Simulation summary

4H-SiC in P63mc, No. 186, scandium–vacancy complex (Sc_Si–Vac_C), 4H polytype, charge +1, on the C site with 4 Si at 1.88 to 1.90 Å and the Si site with 4 C at 1.88 to 1.89 Å, atom: C with 3 Si at 1.84 to 1.85 Å and 1 Sc at 2.17 Å, 2.2 Å from the defect by r2SCAN (remark: the vacancy's electrons may be shared out unevenly) → net Bader charge on C in the ground state -2.62 e, change in C Bader charge relative to the perfect crystal 0.11 e
amorphous HfO2 with 6.7 OH groups/nm², C atom (in C12H33HfN4; bonded to 3 H and C; one of 4 alike) of reacted Hf(NEtMe)4 (turned into C12H33HfN4 (with H from the slab, on O)), adsorption density 0.42 nm⁻² by r²SCAN on r²SCAN+rVV10 geometries (remark: one small patch, and a learned potential made the glass; other products may be lower) → net Bader charge of the carbon atom in the ground state 0.01 e, q_Bader(C) with the core hole (hole charge included) -1.12 e, Bader electrons gained by the adsorbate upon core-hole creation (overestimates the charge transfer) 0.07, max–min spread in initial-state C 1s chemical shifts among like atoms 0.44 eV
OH-terminated m-ZrO2(-111) (4.5 bridging OH nm⁻²), C atom (bonded to H, 2 C and Co; one of 5 alike) of intact adsorbed CoCp(CO)2, adsorption density 0.75 nm⁻² by r²SCAN on r²SCAN+rVV10 geometries → net Bader charge of the carbon atom in the ground state -0.15 e, q_Bader(C) with the core hole (hole charge included) -1.22 e, Bader electrons gained by the adsorbate upon core-hole creation (overestimates the charge transfer) 0.09, max–min spread in initial-state C 1s chemical shifts among like atoms 0.49 eV
hydroxylated anatase TiO2 (001) facet with 4.7 singly coordinated OH groups per nm², C atom (bonded to H, O and C, and to O of the surface) of intact adsorbed butanal, adsorption density 0.78 nm⁻² by r²SCAN on r²SCAN+rVV10 geometries (remark: the real surface's full reconstruction is left out; at best metastable, as a reacted form is lower; a bond of the surface opens) → net Bader charge of the carbon atom in the ground state 0.99 e, q_Bader(C) with the core hole (hole charge included) -0.03 e, Bader electrons gained by the adsorbate upon core-hole creation (overestimates the charge transfer) 0.63
hydroxylated α-Al2O3(0001) slab carrying 15.3 bridging OH groups per square nanometer of surface, C atom (in C6H14AlO2; bonded to 3 H and C; one of 4 alike) of the adsorbed product of the step O-H* + Al(OiPr)3 → O-Al(OiPr)2* + iPrOH, adsorption density 0.73 nm⁻² by r²SCAN on r²SCAN+rVV10 geometries (remark: the product may have lower forms) → net Bader charge of the carbon atom in the ground state 0.04 e, q_Bader(C) with the core hole (hole charge included) -1.09 e, Bader electrons gained by the adsorbate upon core-hole creation (overestimates the charge transfer) 0.08, max–min spread in initial-state C 1s chemical shifts among like atoms 0.45 eV
pristine Cu2O(111), C atom (bonded to 3 H and C; one of 2 alike) of intact adsorbed Ru(EtCp)2, adsorption density 0.81 nm⁻² by r²SCAN on r²SCAN+rVV10 geometries (remark: another termination may be more stable; the surface is metastable, as it has a lower form) → net Bader charge of the carbon atom in the ground state -0.01 e, q_Bader(C) with the core hole (hole charge included) -1.09 e, Bader electrons gained by the adsorbate upon core-hole creation (overestimates the charge transfer) 0.11
clean Ir(111) surface, C atom (bonded to H and 2 C, and to Ir of the surface; C-C 1.48 to 1.51 Å, C-surface Ir 2.10 Å; one of 3 alike) of intact adsorbed RuCp2, adsorption density 0.98 nm⁻² by r²SCAN on r²SCAN+rVV10 geometries (remark: partly dissociated, with a bond stretched by over 18%; at best metastable, as a reacted form is lower) → net Bader charge of the carbon atom in the ground state -0.07 e, q_Bader(C) with the core hole (hole charge included) -1.05 e, Bader electrons gained by the adsorbate upon core-hole creation (overestimates the charge transfer) 0.94, max–min spread in initial-state C 1s chemical shifts among like atoms 0.27 eV
clean Ru(0001) surface, C atom (bonded to H, 2 C and Zr, and to Ru of the surface) of intact adsorbed ZrCp(NMe2)3, adsorption density 0.99 nm⁻² by r²SCAN on r²SCAN+rVV10 geometries (remark: partly dissociated, with a bond stretched by over 18%) → net Bader charge of the carbon atom in the ground state -0.30 e, q_Bader(C) with the core hole (hole charge included) -1.13 e, Bader electrons gained by the adsorbate upon core-hole creation (overestimates the charge transfer) 0.91
NH2/NH-terminated β-Si3N4(0001) with 6.0 NH2 nm⁻² and 6.0 NH nm⁻², C atom (in a molecule with no bond to the surface; bonded to 2 O and C) of intact adsorbed tBuCOOH, adsorption density 0.67 nm⁻² by r²SCAN on r²SCAN+rVV10 geometries (remark: less sure, as electrons probably drifted into a level that the hole pulls down) → q_Bader(C) with the core hole (hole charge included) 0.48 e, Bader electrons gained by the adsorbate upon core-hole creation (overestimates the charge transfer) 0.12
clean Al(111) surface, C atom (bonded to 2 H and C, and to Al of the surface; one of 2 alike) of intact adsorbed C2H4, adsorption density 0.91 nm⁻² by r²SCAN on r²SCAN+rVV10 geometries → net Bader charge of the carbon atom in the ground state -0.65 e, q_Bader(C) with the core hole (hole charge included) -1.31 e, Bader electrons gained by the adsorbate upon core-hole creation (overestimates the charge transfer) 0.53
pristine InP(110), C atom (in C2H5Zn; bonded to 2 H, C and Zn) of the adsorbed product of the step ZnEt2 → ZnEt* + Et*, adsorption density 0.68 nm⁻² by r²SCAN on r²SCAN+rVV10 geometries (remark: the product may have lower forms) → net Bader charge of the carbon atom in the ground state -0.24 e, q_Bader(C) with the core hole (hole charge included) -1.12 e, Bader electrons gained by the adsorbate upon core-hole creation (overestimates the charge transfer) 0.33
bare Co(0001), C atom (bonded to 3 H and C; one of 3 alike) of intact adsorbed tBuCOOH, coverage 1.19 per nm² by r²SCAN on r²SCAN+rVV10 geometries → net Bader charge of the carbon atom in the ground state 0.07 e, max–min spread in initial-state C 1s chemical shifts among like atoms 0.19 eV
bare (010) β-Ga2O3, C atom (in C2H5Zn; bonded to 2 H, C and Zn) of reacted ZnEt2 (split into C2H5Zn (on Ga and O) and C2H5 (on Ga)), adsorption density 0.73 nm⁻² by r²SCAN on r²SCAN+rVV10 geometries (remark: the surface is metastable, as it has a lower form; other products may be lower) → net Bader charge of the carbon atom in the ground state -0.44 e, q_Bader(C) with the core hole (hole charge included) -1.21 e, Bader electrons gained by the adsorbate upon core-hole creation (overestimates the charge transfer) 0.32
bare diamond(100), with symmetric dimers (2×1), surface C atom (bonded to 3 C, and to C of the adsorbate; level with the adsorbate-free surface's top heavy atom) beside reacted acetic acid (split into C2H3O2 (on C) and H (on C)), adsorption density 0.99 nm⁻² by r²SCAN on r²SCAN+rVV10 geometries (remark: other products may be lower) → net Bader charge of the carbon atom in the ground state 0.02 e, q_Bader(C) with the core hole (hole charge included) -0.98 e
bare Rh(111), C atom (bonded to 3 C and Ru) of intact adsorbed Ru(EtCp)2, coverage 1.01 per nm² by r²SCAN on r²SCAN+rVV10 geometries (remark: partly dissociated, with a bond stretched by over 18%; a charge-transfer final state, so the main line may lie higher) → q_Bader(C) with the core hole (hole charge included) -1.21 e, Bader electrons gained by the adsorbate upon core-hole creation (overestimates the charge transfer) 0.87
TiN(111), with a full layer of O in the places of the next N, and H on one O in three, C atom (in C11H24HfN3, which has no bond to the surface; bonded to 3 H and N; one of 6 alike) of reacted HfCp(NMe2)3 (turned into C11H24HfN3 (with H from the slab, with no bond to the surface)), coverage 0.62 per nm² by r²SCAN on r²SCAN+rVV10 geometries (remark: an idealized termination; other products may be lower; the hole is probably overscreened in this small cell; a charge-transfer final state, so the main line may lie higher) → q_Bader(C) with the core hole (hole charge included) -0.81 e, Bader electrons gained by the adsorbate upon core-hole creation (overestimates the charge transfer) 0.57
MoN in Pnma, No. 62, diffusion of interstitial carbon, C on the N site with that atom kicked out in the ground state, at the highest saddle point for 3D diffusion, where C has 2 N and 3 Mo neighbors by r2SCAN → partial charge on carbon from Bader analysis -0.56 e, C Bader volume 7.1 Å³
Si(100)-(2×1), with one OH and one H on each dimer, and every OH on the same side of the row, C atom (in C6H19AlN3; bonded to 3 H and N; C-N 1.48 Å; one of 2 alike) of reacted Al(NMe2)3 (turned into C6H19AlN3 (with H from the slab, on O)), coverage 0.85 per nm² by r²SCAN on r²SCAN+rVV10 geometries (remark: the surface is metastable, as it has a lower form; other products may be lower) → net Bader charge of the carbon atom in the ground state 0.31 e, q_Bader(C) with the core hole (hole charge included) -0.81 e, Bader electrons gained by the adsorbate upon core-hole creation (overestimates the charge transfer) 0.08, max–min spread in initial-state C 1s chemical shifts among like atoms 0.31 eV
OH-terminated α-cristobalite SiO2(101) bearing 4.9 single Si–OH groups per square nanometer, C atom (in C3H9ClSbSeSi; bonded to 3 H and Si; one of 3 alike) of the adsorbed product of the step O-SbCl2* + Se(SiMe3)2 → O-SbCl(Se(SiMe3))* + SiMe3Cl (earlier: SbCl3 binds at O-H and loses Cl as HCl), adsorption density 0.61 nm⁻² by r²SCAN on r²SCAN+rVV10 geometries (remark: the product may have lower forms) → net Bader charge of the carbon atom in the ground state -0.67 e, max–min spread in initial-state C 1s chemical shifts among like atoms 0.23 eV